Simulation summary

DFT (PBEsol) gives willemite-II Si3N4 an E − E(P63/m) of 84.00 meV per atom.